formula; symmetry; system; theory; result
IrCo3La8; Cm, no. 8; 193Ir Mössbauer spectroscopy; r2SCAN; "quadrupole splitting ΔE_Q of Ir 1.43 mm/s; EFG V_zz (Ir) 9.21 ×10²¹ V/m²; asymmetry parameter of the electric field gradient at Ir 0.18"
ZnIrBa2; Amm2, no. 38; 193Ir Mössbauer spectroscopy; r2SCAN; "quadrupole splitting ΔE_Q of Ir 2.82 mm/s; EFG V_zz (Ir) 16.9 ×10²¹ V/m²; asymmetry parameter of the electric field gradient at Ir 0.70"
Ga3IrSc3; C2/m, no. 12; 193Ir Mössbauer spectroscopy; r2SCAN; "quadrupole splitting ΔE_Q of Ir -3.19 mm/s; EFG V_zz (Ir) -19.9 ×10²¹ V/m²; asymmetry parameter of the electric field gradient at Ir 0.52"
AuPd5Mg2; I4/mmm, no. 139; 197Au Mössbauer spectroscopy; r2SCAN; "quadrupole splitting ΔE_Q of Au -1.48 mm/s; EFG V_zz (Au) -13.9 ×10²¹ V/m²; asymmetry parameter of the electric field gradient at Au 0.00"
InAu; Cmcm, no. 63; 197Au Mössbauer spectroscopy; r2SCAN; "quadrupole splitting ΔE_Q of Au 1.57 mm/s; EFG V_zz (Au) 14.8 ×10²¹ V/m²; asymmetry parameter of the electric field gradient at Au 0.06"
IrRh3Nb4; Pmmm, no. 47; 193Ir Mössbauer spectroscopy; r2SCAN; "quadrupole splitting ΔE_Q of Ir -0.64 mm/s; EFG V_zz (Ir) -4.08 ×10²¹ V/m²; asymmetry parameter of the electric field gradient at Ir 0.35"
In3IrSr2; P63/mmc, no. 194; 193Ir Mössbauer spectroscopy; r2SCAN; "quadrupole splitting ΔE_Q of Ir -0.57 mm/s; EFG V_zz (Ir) -3.70 ×10²¹ V/m²; asymmetry parameter of the electric field gradient at Ir 0.00"
Au2Pt2Sr3Ge4; Immm, no. 71; 197Au Mössbauer spectroscopy; r2SCAN; "quadrupole splitting ΔE_Q of Au 3.87 mm/s; EFG V_zz (Au) 35.9 ×10²¹ V/m²; asymmetry parameter of the electric field gradient at Au 0.31"